Relaxed structures from a DFT study of Y substituting for Hf at the (-111) twin boundary in monoclinic HfO2

They can include metastable forms and reference structures, such as a clean host or a free molecule. Learned potentials proposed many of the starting structures, and made any amorphous part.

A periodic cell (Hf119O240Y, charge -1), relaxed in r2SCAN:
360
Lattice="10.2331 -6.5272 0 9.9524 6.5272 0 3.0351 1.2752 31.4417" pbc="T T T"
O 1.643 0.696 0.026
O 8.372 0.697 0.023
O 15.103 0.69 0.022
O 10.01 -2.747 0.249
O 6.513 3.784 0.249
O 13.235 3.78 0.253
O 6.266 -0.59 0.45
O 12.994 -0.589 0.445
O 9.486 5.936 0.443
Hf 9.943 -4.956 0.515
Hf 6.437 1.573 0.514
Hf 13.168 1.57 0.514
Hf 8.276 -1.393 0.72
Hf 15.002 -1.396 0.727
Hf 11.498 5.134 0.725
Hf 5.067 -2.092 1.121
Hf 11.787 -2.082 1.121
Hf 8.285 4.446 1.134
O 6.99 -2.959 1.209
O 13.709 -2.951 1.214
Hf 3.26 1.534 1.242
Hf 9.988 1.534 1.237
Hf 16.716 1.527 1.238
O 10.208 3.575 1.216
O 10.207 -0.624 1.55
O 3.479 -0.63 1.561
O 16.931 -0.631 1.565
O 11.508 -4.099 1.813
O 8.01 2.425 1.815
O 14.738 2.414 1.809
O 8.73 -4.926 2.134
O 5.224 1.623 2.125
O 11.955 1.61 2.133
O 8.009 -0.941 2.765
O 14.726 -0.941 2.776
O 11.216 5.592 2.768
O 5.236 -1.807 3.146
O 11.946 -1.767 3.153
O 8.45 4.756 3.163
O 3.017 1.329 3.396
O 9.762 1.328 3.397
O 16.483 1.315 3.398
Hf 3.214 -0.864 3.684
Hf 9.947 -0.859 3.688
Hf 16.664 -0.865 3.698
O 9.774 -2.905 3.793
O 6.281 3.624 3.783
O 13.005 3.621 3.802
Hf 11.722 -3.814 3.971
Hf 8.223 2.708 3.975
Hf 14.956 2.705 3.971
Hf 8.485 -4.466 4.138
Hf 4.978 2.071 4.142
Hf 11.712 2.068 4.141
O 10.434 -5.348 4.319
O 6.939 1.183 4.317
O 13.658 1.178 4.307
Hf 6.758 -0.859 4.381
Hf 13.467 -0.856 4.393
Hf 9.97 5.673 4.394
O 6.977 -3.065 4.683
O 13.676 -3.04 4.681
O 10.196 3.481 4.703
O 4.774 0.031 4.789
O 11.485 0.04 4.9
O 18.204 0.038 4.903
O 15.393 -0.758 5.285
O 8.704 -0.719 5.267
O 11.891 5.764 5.276
O 11.497 -3.315 5.948
O 8.01 3.176 5.958
O 14.746 3.171 5.958
O 8.714 -4.183 6.325
O 11.946 2.34 6.321
O 5.206 2.447 6.279
O 6.601 -1.143 6.493
O 13.224 -1.076 6.537
O 9.715 5.457 6.538
Hf 6.74 -3.266 6.85
Hf 13.454 -3.275 6.842
O 2.927 1.26 6.942
Hf 9.945 3.255 6.862
O 9.776 1.222 6.967
O 16.489 1.211 6.965
Y 4.993 0.298 7.09
Hf 11.714 0.326 7.104
Hf 18.431 0.328 7.107
Hf 1.727 -0.332 7.291
Hf 8.475 -0.333 7.294
Hf 15.196 -0.344 7.297
O 10.417 -1.219 7.439
O 17.138 -1.228 7.431
Hf 10.227 -3.26 7.549
O 3.57 -1.285 7.48
Hf 6.707 3.254 7.545
Hf 13.433 3.255 7.547
O 10.437 -5.447 7.867
O 7.038 1.109 7.886
O 13.684 1.054 7.861
O 8.254 -2.362 8.086
O 14.954 -2.346 8.096
O 11.397 4.14 8.104
O 12.16 -3.151 8.444
O 8.657 3.381 8.441
O 15.391 3.362 8.433
O 18.233 0.744 9.116
O 11.515 0.751 9.112
O 4.799 0.816 9.207
O 8.716 -0.057 9.51
O 1.961 -0.037 9.504
O 15.431 -0.04 9.5
O 9.987 -3.485 9.707
O 13.211 3.038 9.697
O 6.483 3.056 9.711
Hf 13.44 0.849 10.006
Hf 6.703 0.857 10.015
Hf 20.166 0.854 10.007
O 6.523 -1.182 10.076
O 13.251 -1.178 10.101
O 9.741 5.352 10.108
Hf 11.691 4.459 10.248
Hf 8.477 -2.069 10.259
Hf 15.199 -2.07 10.263
Hf 11.961 -2.711 10.432
Hf 8.451 3.819 10.427
Hf 15.182 3.82 10.42
O 13.899 -3.613 10.63
O 10.398 2.9 10.598
O 17.126 2.902 10.591
Hf 3.522 0.861 10.718
Hf 10.243 0.86 10.702
Hf 16.97 0.861 10.706
O 10.431 -1.329 11.003
O 17.152 -1.321 11.003
O 13.645 5.199 10.995
O 11.728 -4.751 11.244
O 8.233 1.775 11.239
O 14.959 1.773 11.236
O 12.183 0.94 11.623
O 18.906 0.946 11.624
O 5.469 0.925 11.67
O 8.227 -1.607 12.265
O 14.958 -1.605 12.272
O 11.452 4.91 12.266
O 12.171 -2.424 12.595
O 8.668 4.102 12.587
O 15.398 4.103 12.579
O 9.979 0.626 12.834
O 16.705 0.631 12.838
O 3.245 0.625 12.854
O 9.972 -3.574 13.184
Hf 10.195 -1.533 13.162
Hf 16.921 -1.533 13.163
O 6.471 2.954 13.194
O 13.198 2.952 13.182
Hf 13.416 4.994 13.158
Hf 11.897 -4.445 13.273
Hf 8.39 2.079 13.269
Hf 15.12 2.084 13.268
Hf 5.177 1.39 13.687
Hf 11.907 1.394 13.672
Hf 18.635 1.394 13.673
Hf 7.015 -1.571 13.884
Hf 13.743 -1.572 13.887
Hf 10.238 4.954 13.882
O 7.197 0.591 13.977
O 13.916 0.591 13.951
O 20.643 0.588 13.951
O 16.894 2.748 14.149
O 13.673 -3.781 14.152
O 10.163 2.742 14.15
O 5.083 -0.7 14.378
O 11.808 -0.691 14.377
O 18.536 -0.694 14.375
O 8.925 -1.326 14.735
O 15.652 -1.318 14.739
O 12.147 5.204 14.734
O 5.329 2.247 15.55
O 12.057 2.238 15.538
O 18.785 2.237 15.539
O 11.588 -3.279 15.77
O 14.813 3.246 15.771
O 8.086 3.256 15.782
O 6.959 -1.929 16.082
O 13.687 -1.928 16.083
O 10.185 4.598 16.08
O 3.536 0.37 16.208
O 10.262 0.368 16.211
O 16.992 0.368 16.213
Hf 13.616 -4.082 16.362
Hf 10.109 2.443 16.359
Hf 16.839 2.442 16.359
Hf 5.005 -1.124 16.525
Hf 11.732 -1.123 16.525
Hf 18.462 -1.125 16.525
Hf 8.431 -0.534 16.73
Hf 15.161 -0.535 16.733
Hf 11.657 5.992 16.73
O 6.439 0.328 16.946
O 13.169 0.328 16.942
O 19.9 0.328 16.94
Hf 10.152 -4.131 17.019
Hf 6.648 2.398 17.025
Hf 13.375 2.396 17.019
O 9.873 -1.945 17.323
O 16.601 -1.944 17.327
O 13.098 4.582 17.322
O 12.067 -5.022 17.563
O 8.562 1.503 17.563
O 15.29 1.504 17.563
O 4.609 2.546 17.966
O 11.339 2.543 17.959
O 18.068 2.543 17.96
O 12.075 -1.699 18.502
O 8.571 4.831 18.504
O 15.299 4.827 18.503
O 8.143 -0.845 18.88
O 14.871 -0.844 18.882
O 11.368 5.682 18.88
O 10.341 -3.927 19.182
O 6.837 2.601 19.186
O 13.564 2.601 19.182
Hf 10.116 -1.74 19.451
Hf 16.844 -1.738 19.453
O 3.595 0.308 19.51
O 10.324 0.308 19.509
O 17.052 0.309 19.51
Hf 13.34 4.788 19.451
Hf 11.857 -5.342 19.695
Hf 8.353 1.185 19.696
Hf 15.08 1.186 19.696
Hf 4.862 1.867 19.891
Hf 11.591 1.867 19.888
Hf 18.32 1.867 19.889
O 13.134 -3.795 20.104
Hf 6.622 -1.757 20.105
Hf 13.35 -1.758 20.106
O 9.63 2.732 20.101
O 16.359 2.732 20.102
Hf 9.846 4.77 20.106
O 6.385 0.426 20.426
O 13.113 0.426 20.426
O 19.842 0.426 20.425
O 8.603 -2.64 20.661
O 15.33 -2.64 20.663
O 11.827 3.887 20.661
O 11.412 -1.81 21.019
O 18.141 -1.81 21.021
O 14.636 4.717 21.02
O 8.572 0.695 21.682
O 15.3 0.694 21.682
O 11.796 7.221 21.682
O 4.641 1.559 22.06
O 11.369 1.559 22.059
O 18.098 1.559 22.059
O 6.861 -1.545 22.272
O 13.589 -1.544 22.272
O 10.085 4.982 22.272
Hf 6.625 0.643 22.574
Hf 13.354 0.643 22.574
Hf 20.082 0.643 22.574
O 10.325 -3.842 22.651
O 6.821 2.685 22.652
O 13.549 2.685 22.651
Hf 8.369 -2.95 22.838
Hf 15.097 -2.95 22.839
Hf 11.592 3.577 22.838
Hf 11.622 -2.3 23.003
Hf 8.118 4.227 23.004
Hf 14.846 4.227 23.003
O 9.666 -1.408 23.192
O 16.394 -1.408 23.192
O 12.89 5.119 23.192
Hf 3.132 0.634 23.268
Hf 9.861 0.634 23.268
Hf 16.589 0.634 23.268
O 13.13 -3.705 23.571
O 9.626 2.822 23.571
O 16.355 2.822 23.571
O 5.117 -0.282 23.784
O 11.845 -0.282 23.783
O 18.574 -0.282 23.784
O 7.915 0.583 24.16
O 14.643 0.583 24.16
O 21.372 0.583 24.16
O 15.307 -3.44 24.823
O 11.802 3.087 24.822
O 18.531 3.087 24.823
O 11.389 -2.61 25.181
O 7.884 3.917 25.182
O 14.613 3.917 25.181
O 3.373 0.851 25.417
O 10.102 0.851 25.417
O 16.83 0.851 25.417
Hf 13.369 -3.492 25.736
O 6.856 -1.455 25.741
O 13.585 -1.455 25.74
Hf 9.864 3.034 25.736
Hf 16.593 3.034 25.736
O 10.08 5.072 25.741
Hf 11.624 -0.59 25.952
Hf 18.352 -0.59 25.953
Hf 14.848 5.937 25.953
Hf 8.133 0.092 26.146
Hf 14.863 0.091 26.146
Hf 11.358 6.619 26.146
O 6.162 0.969 26.334
O 12.892 0.968 26.333
O 19.62 0.969 26.334
Hf 9.875 -3.51 26.391
Hf 6.37 3.017 26.391
Hf 13.099 3.016 26.39
O 9.65 -1.323 26.659
O 16.379 -1.324 26.66
O 12.874 5.203 26.659
O 11.847 -4.405 26.962
O 8.342 2.122 26.962
O 15.072 2.121 26.962
O 14.644 -3.55 27.341
O 11.14 2.975 27.339
O 17.868 2.976 27.34
O 11.876 -1.267 27.88
O 18.604 -1.267 27.882
O 15.1 5.26 27.881
O 7.923 -0.229 28.279
O 14.654 -0.228 28.279
O 11.15 6.299 28.279
O 10.117 -3.303 28.52
O 6.612 3.223 28.52
O 13.343 3.222 28.517
Hf 9.838 -1.119 28.821
Hf 16.568 -1.119 28.823
Hf 13.064 5.407 28.821
O 3.318 0.949 28.9
O 10.044 0.949 28.901
O 16.775 0.948 28.899
Hf 8.053 1.811 29.11
Hf 14.783 1.812 29.109
Hf 21.512 1.811 29.109
Hf 4.753 2.4 29.318
Hf 11.482 2.402 29.316
Hf 18.211 2.4 29.317
Hf 13.104 -1.166 29.48
Hf 9.602 5.361 29.482
Hf 16.328 5.361 29.483
O 6.222 0.908 29.63
O 12.953 0.908 29.631
O 19.68 0.908 29.626
O 13.033 -3.321 29.761
O 9.526 3.206 29.759
O 16.258 3.205 29.76
O 8.403 -1.967 30.078
O 15.131 -1.968 30.076
O 11.627 4.551 30.066
O 11.159 -0.961 30.298
O 17.888 -0.962 30.303
O 14.382 5.565 30.301
O 7.564 2.594 31.105
O 14.294 2.599 31.105
O 21.022 2.593 31.106

A periodic cell (Hf119O240Y, charge -1), relaxed in r2SCAN:
360
Lattice="10.2331 -6.5272 0 9.9524 6.5272 0 3.0351 1.2752 31.4417" pbc="T T T"
O 1.644 0.694 0.025
O 8.371 0.692 0.024
O 15.097 0.701 0.022
O 6.506 3.781 0.248
O 10.017 -2.742 0.25
O 13.238 3.78 0.252
O 6.264 -0.591 0.45
O 12.983 -0.591 0.423
O 9.489 5.939 0.45
Hf 9.942 -4.954 0.518
Hf 6.437 1.572 0.513
Hf 13.164 1.571 0.516
Hf 8.273 -1.394 0.728
Hf 15.003 -1.39 0.714
Hf 11.497 5.133 0.727
Hf 5.06 -2.084 1.132
Hf 11.789 -2.079 1.132
Hf 8.283 4.445 1.127
O 6.982 -2.951 1.218
O 13.709 -2.953 1.206
Hf 3.259 1.534 1.237
Hf 9.985 1.533 1.238
Hf 16.717 1.533 1.243
O 10.208 3.575 1.216
O 16.935 -0.624 1.546
O 3.475 -0.631 1.562
O 10.201 -0.626 1.566
O 11.512 -4.102 1.813
O 8.008 2.424 1.806
O 14.734 2.425 1.821
O 8.728 -4.91 2.135
O 5.221 1.605 2.128
O 11.953 1.608 2.135
O 14.711 -0.925 2.73
O 7.997 -0.94 2.778
O 11.226 5.582 2.776
O 5.221 -1.773 3.164
O 11.947 -1.775 3.161
O 8.452 4.751 3.156
O 3.027 1.321 3.397
O 9.749 1.329 3.397
O 16.487 1.329 3.405
Hf 3.21 -0.86 3.695
Hf 9.937 -0.859 3.698
Hf 16.658 -0.86 3.683
O 9.782 -2.9 3.803
O 6.281 3.613 3.77
O 13.006 3.625 3.809
Hf 11.729 -3.819 3.973
Hf 8.219 2.712 3.968
Hf 14.95 2.708 3.98
Hf 4.981 2.07 4.137
Hf 11.703 2.069 4.141
Hf 8.489 -4.459 4.152
O 10.439 -5.352 4.293
O 6.929 1.178 4.3
O 13.656 1.182 4.324
Hf 13.477 -0.856 4.385
Hf 6.74 -0.849 4.394
Hf 9.966 5.673 4.393
O 13.697 -3.056 4.689
O 6.969 -3.037 4.703
O 10.192 3.485 4.693
O 4.748 0.041 4.9
O 18.219 0.037 4.896
O 11.464 0.057 4.89
O 15.381 -0.816 5.193
O 8.664 -0.751 5.288
O 11.899 5.783 5.284
O 11.523 -3.381 5.959
O 8.019 3.152 5.956
O 14.741 3.165 5.968
O 8.783 -4.139 6.296
O 5.226 2.346 6.304
O 11.926 2.362 6.314
O 6.496 -1.054 6.539
O 13.141 -1.109 6.514
O 9.743 5.447 6.533
Hf 6.747 -3.255 6.853
Hf 13.473 -3.254 6.856
O 16.61 1.286 6.92
Hf 9.953 3.26 6.852
O 3.042 1.228 6.969
O 9.763 1.219 6.962
Hf 4.984 0.344 7.103
Hf 11.705 0.333 7.106
Hf 18.453 0.332 7.109
Hf 1.749 -0.328 7.293
Hf 8.466 -0.326 7.296
Y 15.187 -0.298 7.31
O 3.691 -1.211 7.435
O 10.404 -1.222 7.433
Hf 10.235 -3.255 7.538
O 17.253 -1.26 7.458
Hf 6.726 3.275 7.558
Hf 13.44 3.266 7.55
O 10.464 -5.457 7.862
O 6.956 1.076 7.864
O 13.579 1.143 7.907
O 14.974 -2.447 8.121
O 8.234 -2.34 8.079
O 11.466 4.183 8.075
O 12.17 -3.176 8.442
O 15.386 3.356 8.442
O 8.683 3.315 8.452
O 11.476 0.719 9.133
O 4.787 0.758 9.115
O 18.241 0.763 9.125
O 1.976 -0.037 9.497
O 8.695 -0.04 9.5
O 15.406 -0.03 9.611
O 9.984 -3.48 9.697
O 6.504 3.041 9.72
O 13.203 3.065 9.717
Hf 6.713 0.856 10.007
Hf 13.422 0.859 10.02
Hf 20.162 0.854 10.006
O 6.522 -1.178 10.093
O 13.241 -1.183 10.083
O 9.745 5.348 10.081
Hf 8.468 -2.068 10.259
Hf 15.202 -2.071 10.258
Hf 11.695 4.466 10.262
Hf 11.957 -2.707 10.425
Hf 8.458 3.814 10.429
Hf 15.176 3.822 10.429
O 13.899 -3.624 10.617
O 10.406 2.905 10.607
O 17.127 2.906 10.598
Hf 3.516 0.866 10.702
Hf 10.233 0.859 10.712
Hf 16.966 0.865 10.716
O 10.418 -1.328 11.003
O 17.163 -1.329 11.004
O 13.649 5.213 11.002
O 11.73 -4.756 11.237
O 8.234 1.768 11.247
O 14.944 1.807 11.255
O 5.454 0.941 11.625
O 12.171 0.941 11.636
O 18.916 0.935 11.633
O 8.225 -1.61 12.267
O 14.956 -1.623 12.275
O 11.45 4.927 12.267
O 12.17 -2.425 12.586
O 8.672 4.099 12.587
O 15.395 4.114 12.591
O 3.249 0.632 12.835
O 16.701 0.63 12.839
O 9.973 0.624 12.851
O 9.972 -3.575 13.184
Hf 10.191 -1.534 13.163
Hf 16.92 -1.534 13.158
O 6.471 2.951 13.186
O 13.19 2.96 13.191
Hf 13.416 5 13.162
Hf 11.895 -4.446 13.266
Hf 8.393 2.082 13.279
Hf 15.113 2.092 13.279
Hf 5.177 1.396 13.673
Hf 11.904 1.393 13.68
Hf 18.634 1.394 13.675
Hf 7.012 -1.57 13.885
Hf 13.743 -1.573 13.886
Hf 10.237 4.956 13.885
O 7.186 0.589 13.955
O 13.914 0.59 13.951
O 20.646 0.592 13.958
O 16.897 2.748 14.147
O 13.667 -3.784 14.151
O 10.17 2.747 14.151
O 5.077 -0.69 14.378
O 11.808 -0.697 14.377
O 18.537 -0.695 14.374
O 8.921 -1.323 14.737
O 15.651 -1.318 14.737
O 12.146 5.21 14.736
O 5.327 2.237 15.539
O 12.056 2.236 15.544
O 18.786 2.237 15.541
O 11.588 -3.276 15.776
O 8.084 3.243 15.766
O 14.812 3.243 15.763
O 6.957 -1.93 16.082
O 13.689 -1.931 16.083
O 10.182 4.597 16.081
O 3.535 0.367 16.215
O 10.262 0.367 16.211
O 16.993 0.368 16.211
Hf 13.613 -4.085 16.36
Hf 10.111 2.441 16.361
Hf 16.84 2.442 16.358
Hf 5.004 -1.124 16.525
Hf 11.733 -1.126 16.525
Hf 18.462 -1.125 16.524
Hf 8.432 -0.536 16.732
Hf 15.162 -0.536 16.732
Hf 11.656 5.991 16.732
O 6.44 0.327 16.943
O 13.171 0.327 16.941
O 19.897 0.327 16.942
Hf 10.151 -4.132 17.021
Hf 6.647 2.395 17.019
Hf 13.377 2.395 17.02
O 9.872 -1.946 17.324
O 16.603 -1.947 17.322
O 13.098 4.579 17.322
O 12.065 -5.024 17.562
O 8.561 1.504 17.563
O 15.292 1.505 17.562
O 4.611 2.542 17.96
O 11.339 2.542 17.962
O 18.067 2.543 17.96
O 12.075 -1.699 18.503
O 8.571 4.826 18.501
O 15.299 4.826 18.502
O 8.143 -0.846 18.88
O 14.872 -0.846 18.88
O 11.367 5.681 18.879
O 10.341 -3.928 19.183
O 6.836 2.599 19.182
O 13.565 2.599 19.183
Hf 10.116 -1.74 19.452
Hf 16.845 -1.741 19.451
O 3.595 0.307 19.508
O 10.323 0.307 19.509
O 17.053 0.307 19.508
Hf 13.34 4.786 19.451
Hf 11.857 -5.343 19.696
Hf 8.352 1.184 19.696
Hf 15.082 1.184 19.695
Hf 4.862 1.866 19.888
Hf 11.591 1.865 19.89
Hf 18.32 1.866 19.889
O 13.134 -3.797 20.1
Hf 6.622 -1.759 20.106
Hf 13.351 -1.759 20.106
O 9.63 2.73 20.102
O 16.359 2.73 20.101
Hf 9.846 4.768 20.105
O 6.384 0.425 20.425
O 13.113 0.424 20.425
O 19.842 0.424 20.425
O 8.602 -2.641 20.66
O 15.331 -2.642 20.66
O 11.826 3.885 20.66
O 11.412 -1.812 21.019
O 18.141 -1.812 21.018
O 14.636 4.715 21.019
O 8.572 0.692 21.682
O 15.3 0.693 21.681
O 11.796 7.22 21.681
O 4.641 1.557 22.058
O 11.37 1.557 22.058
O 18.098 1.557 22.058
O 6.86 -1.546 22.271
O 13.589 -1.546 22.271
O 10.085 4.981 22.271
O 10.325 -3.844 22.65
Hf 6.625 0.641 22.574
Hf 13.354 0.641 22.574
Hf 20.083 0.641 22.574
O 6.821 2.683 22.65
O 13.549 2.683 22.65
Hf 8.369 -2.952 22.838
Hf 15.097 -2.952 22.838
Hf 11.593 3.575 22.838
Hf 11.622 -2.302 23.004
Hf 8.118 4.225 23.003
Hf 14.846 4.226 23.004
O 9.666 -1.41 23.191
O 16.394 -1.41 23.19
O 12.889 5.118 23.191
Hf 3.132 0.633 23.268
Hf 9.861 0.632 23.268
Hf 16.589 0.633 23.268
O 13.13 -3.707 23.57
O 9.626 2.82 23.57
O 16.354 2.82 23.57
O 5.117 -0.283 23.783
O 11.846 -0.284 23.783
O 18.574 -0.283 23.782
O 7.915 0.581 24.16
O 14.643 0.581 24.16
O 21.372 0.582 24.16
O 15.307 -3.442 24.821
O 11.803 3.085 24.823
O 18.531 3.086 24.822
O 11.388 -2.611 25.181
O 7.884 3.915 25.179
O 14.612 3.916 25.181
O 3.373 0.849 25.416
O 10.102 0.849 25.416
O 16.83 0.85 25.416
Hf 13.369 -3.495 25.736
O 6.856 -1.456 25.74
O 13.585 -1.457 25.741
Hf 9.865 3.033 25.736
Hf 16.593 3.033 25.736
O 10.081 5.071 25.738
Hf 11.624 -0.592 25.954
Hf 18.352 -0.592 25.951
Hf 14.848 5.935 25.953
Hf 8.135 0.09 26.146
Hf 14.862 0.091 26.146
Hf 11.358 6.617 26.147
O 6.163 0.967 26.331
O 12.891 0.967 26.332
O 19.619 0.967 26.332
Hf 9.875 -3.512 26.391
Hf 6.371 3.014 26.389
Hf 13.099 3.015 26.391
O 9.651 -1.325 26.66
O 16.378 -1.326 26.656
O 12.874 5.202 26.66
O 11.847 -4.407 26.962
O 8.344 2.119 26.96
O 15.072 2.12 26.962
O 14.644 -3.556 27.338
O 11.14 2.974 27.34
O 17.868 2.976 27.339
O 11.876 -1.268 27.883
O 18.606 -1.27 27.876
O 15.1 5.26 27.882
O 7.925 -0.229 28.279
O 14.653 -0.228 28.279
O 11.148 6.298 28.279
O 10.117 -3.307 28.52
O 6.614 3.22 28.515
O 13.342 3.221 28.519
Hf 9.84 -1.12 28.823
Hf 16.567 -1.122 28.817
Hf 13.063 5.407 28.823
O 3.315 0.948 28.902
O 10.046 0.947 28.9
O 16.776 0.947 28.896
Hf 8.054 1.81 29.109
Hf 14.784 1.81 29.112
Hf 21.51 1.81 29.112
Hf 4.753 2.401 29.317
Hf 11.483 2.399 29.317
Hf 18.21 2.4 29.317
Hf 13.106 -1.167 29.483
Hf 9.599 5.358 29.48
Hf 16.329 5.361 29.483
O 6.223 0.907 29.629
O 12.953 0.907 29.631
O 19.679 0.906 29.634
O 13.03 -3.323 29.762
O 9.528 3.204 29.759
O 16.256 3.205 29.76
O 8.402 -1.971 30.071
O 15.129 -1.98 30.06
O 11.627 4.555 30.072
O 11.158 -0.962 30.304
O 17.886 -0.971 30.292
O 14.383 5.566 30.303
O 7.563 2.593 31.103
O 14.29 2.601 31.107
O 21.02 2.598 31.108
